With DFT (PBEsol), we obtain for TiHfNiAu [P4mm] (using the TiTaNiAu cell parameters) a resistivity times mean free path, ρλ (in the basal plane) of 10.82 10⁻¹⁶ Ω m² and a resistivity times mean free path, ρλ (along c) of 17.43 10⁻¹⁶ Ω m².

Calculations on PtSiP2 [P-4m2] (on the lattice of NiSiP2) with r2SCAN meta-GGA yield a resistivity times mean free path, ρλ (in the basal plane) of 16.43 10⁻¹⁶ Ω m² and a resistivity times mean free path, ρλ (along c) of 24.34 10⁻¹⁶ Ω m².

Calculations on bcc W (+0.5% uniaxial deformation along [111]) with DFT (PBEsol) yield a resistivity times mean free path, ρλ (in the basal plane) of 7.894 10⁻¹⁶ Ω m², a resistivity times mean free path, ρλ (along c) of 7.990 10⁻¹⁶ Ω m², an energy relative to the unstrained cell of 0.428 meV/atom and a uniaxial stress, positive in tension of 1.821 GPa.

Calculations on ZrNbCN [P4/mmm] with r2SCAN meta-GGA yield a resistivity times mean free path, ρλ (in the basal plane) of 7.758 10⁻¹⁶ Ω m² and a resistivity times mean free path, ρλ (along c) of 7.396 10⁻¹⁶ Ω m².

With DFT (PBEsol), we obtain for Mo2IrSi3 [P4/mmm] a resistivity times mean free path, ρλ (in the basal plane) of 6.807 10⁻¹⁶ Ω m², a resistivity times mean free path, ρλ (along c) of 9.808 10⁻¹⁶ Ω m², a Poisson's ratio (Hill average) of 0.381, a longitudinal speed of sound in a polycrystal of 5.833 km/s, a transverse speed of sound in a polycrystal of 2.558 km/s and an elastic Debye temperature of 361.8 K.

Calculations on TiAl2Si2 [P-3m1] with DFT (PBEsol) yield a resistivity times mean free path, ρλ (in the basal plane) of 37.85 10⁻¹⁶ Ω m², a Poisson's ratio (Hill average) of 0.312, a longitudinal speed of sound in a polycrystal of 7.030 km/s, a transverse speed of sound in a polycrystal of 3.673 km/s and an elastic Debye temperature of 479.3 K.

With r2SCAN meta-GGA, we obtain for BaSrPdAl [R3m] a resistivity times mean free path, ρλ (in the basal plane) of 16.18 10⁻¹⁶ Ω m² and a resistivity times mean free path, ρλ (along c) of 33.57 10⁻¹⁶ Ω m².

Calculations on CaPdN [P4/mmm] with r2SCAN meta-GGA yield a resistivity times mean free path, ρλ (in the basal plane) of 69.89 10⁻¹⁶ Ω m² and a resistivity times mean free path, ρλ (along c) of 4.327 10⁻¹⁶ Ω m².

With DFT (PBEsol), we obtain for LaAu2AgGa2 [P-3m1] a resistivity times mean free path, ρλ (in the basal plane) of 10.76 10⁻¹⁶ Ω m², a resistivity times mean free path, ρλ (along c) of 21.24 10⁻¹⁶ Ω m², a Poisson's ratio (Hill average) of 0.349, a longitudinal speed of sound in a polycrystal of 3.651 km/s, a transverse speed of sound in a polycrystal of 1.757 km/s and an elastic Debye temperature of 217.0 K.

Calculations on ZrRh2Pd [P4/mmm] (on the lattice of TiRh2Pd) with r2SCAN meta-GGA yield a resistivity times mean free path, ρλ (in the basal plane) of 7.340 10⁻¹⁶ Ω m² and a resistivity times mean free path, ρλ (along c) of 8.151 10⁻¹⁶ Ω m².

With r2SCAN meta-GGA, we obtain for ScPtAu [I4mm] a resistivity times mean free path, ρλ (in the basal plane) of 15.94 10⁻¹⁶ Ω m² and a resistivity times mean free path, ρλ (along c) of 10.54 10⁻¹⁶ Ω m².

With r2SCAN meta-GGA, we obtain for rock-salt ZrN [Fm-3m] (+2.4% [001] uniaxial strain, lateral dimensions fixed) a resistivity times mean free path, ρλ (in the basal plane) of 6.687 10⁻¹⁶ Ω m², a resistivity times mean free path, ρλ (along c) of 7.008 10⁻¹⁶ Ω m², an energy relative to the unstrained cell of 10.80 meV/atom and a uniaxial stress, positive in tension of 11.38 GPa.

With r2SCAN meta-GGA, we obtain for NbWC [P3m1] a resistivity times mean free path, ρλ (in the basal plane) of 11.30 10⁻¹⁶ Ω m² and a resistivity times mean free path, ρλ (along c) of 9.610 10⁻¹⁶ Ω m².

Calculations on MoCu [P6_3/mmc] with DFT (PBEsol) yield a resistivity times mean free path, ρλ (in the basal plane) of 8.602 10⁻¹⁶ Ω m² and a resistivity times mean free path, ρλ (along c) of 6.760 10⁻¹⁶ Ω m².

Calculations on LaTiN2 [P4/mmm] with DFT (PBEsol) yield a resistivity times mean free path, ρλ (in the basal plane) of 27.18 10⁻¹⁶ Ω m² and a resistivity times mean free path, ρλ (along c) of 12.38 10⁻¹⁶ Ω m².

Calculations on alpha-Ta ((111) plane strained biaxially by -1%) with MS-B86bl yield a resistivity times mean free path, ρλ (in the basal plane) of 4.122 10⁻¹⁶ Ω m², a resistivity times mean free path, ρλ (along c) of 4.055 10⁻¹⁶ Ω m², an energy relative to the unstrained cell of 3.021 meV/atom and a mean in-plane stress, positive in tension of -2.854 GPa.

With DFT (PBEsol), we obtain for W2ZnSi3 [P4mm] a resistivity times mean free path, ρλ (in the basal plane) of 11.05 10⁻¹⁶ Ω m², a resistivity times mean free path, ρλ (along c) of 16.07 10⁻¹⁶ Ω m² and a Poisson's ratio (Hill average) of 0.303.

Calculations on Pd [Fm-3m] (-1.5% biaxial strain in the (111) plane) with DFT (PBEsol) yield a resistivity times mean free path, ρλ (in the basal plane) of 3.690 10⁻¹⁶ Ω m², a resistivity times mean free path, ρλ (along c) of 4.765 10⁻¹⁶ Ω m², an energy relative to the unstrained cell of 6.290 meV/atom and a mean in-plane stress, positive in tension of -4.985 GPa.

With r2SCAN meta-GGA, we obtain for In2NiCu [P4/mmm] (using the Mg2NiCu cell parameters) a resistivity times mean free path, ρλ (in the basal plane) of 10.73 10⁻¹⁶ Ω m² and a resistivity times mean free path, ρλ (along c) of 12.17 10⁻¹⁶ Ω m².

Calculations on PtAl [P4/nmm] with r2SCAN meta-GGA yield a resistivity times mean free path, ρλ (in the basal plane) of 9.362 10⁻¹⁶ Ω m², a resistivity times mean free path, ρλ (along c) of 10.86 10⁻¹⁶ Ω m² and an energy relative to the P213 structure of 98.41 meV/atom.

Calculations on ScHfZnSn [P4mm] with r2SCAN meta-GGA yield a resistivity times mean free path, ρλ (in the basal plane) of 11.22 10⁻¹⁶ Ω m² and a resistivity times mean free path, ρλ (along c) of 18.54 10⁻¹⁶ Ω m².

With DFT (PBEsol), we obtain for WRuAl2 [I4/mmm] (on the lattice of WRuNi2) a resistivity times mean free path, ρλ (in the basal plane) of 6.021 10⁻¹⁶ Ω m² and a resistivity times mean free path, ρλ (along c) of 6.815 10⁻¹⁶ Ω m².

Calculations on PdAgCu [P3m1] with r2SCAN+D3(BJ) yield a resistivity times mean free path, ρλ (in the basal plane) of 8.233 10⁻¹⁶ Ω m² and a resistivity times mean free path, ρλ (along c) of 12.29 10⁻¹⁶ Ω m².

Calculations on Sc2GaP [R-3m] with r2SCAN meta-GGA yield a resistivity times mean free path, ρλ (in the basal plane) of 14.24 10⁻¹⁶ Ω m² and a resistivity times mean free path, ρλ (along c) of 19.85 10⁻¹⁶ Ω m².

With DFT (PBEsol), we obtain for Zr2RuZn [P4/mmm] a resistivity times mean free path, ρλ (in the basal plane) of 20.82 10⁻¹⁶ Ω m², a resistivity times mean free path, ρλ (along c) of 17.60 10⁻¹⁶ Ω m², a Poisson's ratio (Hill average) of 0.335, a longitudinal speed of sound in a polycrystal of 5.172 km/s, a transverse speed of sound in a polycrystal of 2.579 km/s and an elastic Debye temperature of 332.5 K.

With DFT (PBEsol), we obtain for TiWAu [P-3m1] a resistivity times mean free path, ρλ (in the basal plane) of 15.17 10⁻¹⁶ Ω m², a resistivity times mean free path, ρλ (along c) of 9.628 10⁻¹⁶ Ω m², a Poisson's ratio (Hill average) of 0.348, a longitudinal speed of sound in a polycrystal of 4.455 km/s, a transverse speed of sound in a polycrystal of 2.151 km/s and an elastic Debye temperature of 286.0 K.

Calculations on LaZn3Si [I4mm] with DFT (PBEsol) yield a resistivity times mean free path, ρλ (in the basal plane) of 18.68 10⁻¹⁶ Ω m², a resistivity times mean free path, ρλ (along c) of 32.70 10⁻¹⁶ Ω m², a Poisson's ratio (Hill average) of 0.235, a longitudinal speed of sound in a polycrystal of 4.993 km/s, a transverse speed of sound in a polycrystal of 2.939 km/s and an elastic Debye temperature of 368.7 K.

Calculations on CaZn3Ga [I4mm] with DFT (PBEsol) yield a resistivity times mean free path, ρλ (in the basal plane) of 9.837 10⁻¹⁶ Ω m², a resistivity times mean free path, ρλ (along c) of 10.06 10⁻¹⁶ Ω m², a Poisson's ratio (Hill average) of 0.315, a longitudinal speed of sound in a polycrystal of 4.268 km/s, a transverse speed of sound in a polycrystal of 2.220 km/s and an elastic Debye temperature of 280.8 K.

Calculations on Cu2SnSb [R-3m] with DFT (PBEsol) yield a resistivity times mean free path, ρλ (in the basal plane) of 8.418 10⁻¹⁶ Ω m² and a resistivity times mean free path, ρλ (along c) of 6.192 10⁻¹⁶ Ω m².

Calculations on V2ZnCu [P4mm] (on the lattice of V2AuCu) with r2SCAN meta-GGA yield a resistivity times mean free path, ρλ (in the basal plane) of 5.971 10⁻¹⁶ Ω m² and a resistivity times mean free path, ρλ (along c) of 23.84 10⁻¹⁶ Ω m².

Calculations on SrNiCuZn [R3m] with DFT (PBEsol) yield a resistivity times mean free path, ρλ (in the basal plane) of 9.941 10⁻¹⁶ Ω m², a Poisson's ratio (Hill average) of 0.304, a longitudinal speed of sound in a polycrystal of 4.129 km/s, a transverse speed of sound in a polycrystal of 2.192 km/s and an elastic Debye temperature of 271.5 K.

Calculations on WTaN2 [P3m1] (on the lattice of WMoN2) with r2SCAN meta-GGA yield a resistivity times mean free path, ρλ (in the basal plane) of 9.076 10⁻¹⁶ Ω m² and a resistivity times mean free path, ρλ (along c) of 13.12 10⁻¹⁶ Ω m².